Task: estimate the DFT-LDA result for MgAu2F8 in I422.
Answer: hole eff. mass (directional harmonic avg.) 1.859 m₀

Task: estimate the r2SCAN meta-GGA result for Bi2Si3O9 in P6_3/m, #176.
Answer: hole eff. mass (directional harmonic avg.) 1.967 m₀

Task: estimate the HSE06 hybrid DFT result for Rb2ZrBr5Cl in I4mm, #107.
Answer: ΔE_f -1.89 eV atom⁻¹

Q: What does HSE06 hybrid DFT give for Mg6Si2NF in Fm-3m, #225 (under biaxial strain of +1.6% in the (111) plane, other dimensions fixed)?
A: The elastic strain energy is 4.417 meV/atom and the ⟨σ_∥⟩ (tension positive) is 2.748 GPa.

Task: estimate the DFT (PBEsol) result for Au2Se in Pn-3m, #224.
Answer: crystal density 9.433 g/cm³, cell parameter a 5.501 angstrom and average distance from the Au site to its 2 nearest neighbors 2.382 angstrom

Q: What does DFT (PBEsol) give for Co2O3 in Ia-3?
A: The Voigt–Reuss–Hill shear modulus is 122.5 GPa, the isotropic Young's modulus in the Voigt–Reuss–Hill (VRH) scheme is 317.6 GPa, the elastic modulus C11 is 407.2 GPa, the elastic modulus C12 is 186.2 GPa and the elastic modulus C44 is 131.2 GPa.

Q: What does r2SCAN meta-GGA give for RuZn4Cd2 in I4/mmm, #139?
A: The volume is 16.8 Å3/atom.

Q: What does DFT (PBEsol) give for silicon diphosphide (SiP2) in Pa-3, #205 (same cell size and shape as GeP2)?
A: The near-Fermi-level density of states (DOS, window half-width ≈ 0.4 eV) is 0.162 states/eV per atom.

Task: estimate the HSE06+D3(BJ) result for Ta2CrS6 in P-31m, #162.
Answer: theoretical E_gap 0.00 eV

Q: What does r2SCAN meta-GGA give for Sn4SiCGe4 in P1, #1 (-1% equibiaxial strain in (001))?
A: The volume is 23.6 Å3/atom.

Task: estimate the r²SCAN+rVV10 result for Fe2Co3Pt in P-3m1, #164 (uniaxial [0001] strain of +2.4%).
Answer: net spin moment 1.90 μB/atom

Q: What does r²SCAN+SOC give for Ca2MgAuN in P4/mmm, #123?
A: The ΔE_f is -0.80 eV atom⁻¹.